Q: What does r²SCAN+rVV10 give for the reaction N-H* + HfCp(NMe2)3 → N-Hf(C5H5)(NMe2)2* + HNMe2 (HfCp(NMe2)3 = (cyclopentadienyl)tris(dimethylamido)hafnium) at a full inhibitor layer of hexafluoroacetylacetone (enol) (bound by Hhfac + NH2* → C5HO2F6* + NH3; 1.7 per nm²), less one molecule per cell, on amorphous Si3N4 with 4.3 NH2 and 4.3 NH per nm² (1.16 nm² cell) (remark: not checked against measurements; its edge-sharing tetrahedra may be unusually reactive; one patch of a glass that a learned potential made; the slab has a lower form)?
A: The apparent barrier (transition state vs. separated reactants) is -0.45 eV, the activation barrier from the adsorbed state is 0.72 eV, the shift of the transition-state energy by the inhibitor, inhibited less uninhibited surface, each at its best site is 0.03 eV, the ΔEr for forming the adsorbed products from the non-interacting reactants is -1.09 eV and the ΔE, separated reactants → separated products is -0.62 eV.